First-principles data

With LDA, we obtain for In4NP2Sb (P3m1) (P3m1 atomic arrangement with 20% mixed pairs) (remark: doubtful: it includes the strain energy of another functional's geometry) a relative energy taking the P3m1 atomic ordering with 40% unlike-species pairs as zero of -0.439 meV/atom.
With HSE, we obtain for TaNb2SiC4 (P3m1) (P3m1 order with 10% unlike pairs) (remark: doubtful: it includes the strain energy of another functional's geometry) a relative energy taking the P3m1 atomic ordering with 40% unlike-species pairs as zero of 0.291 meV/atom.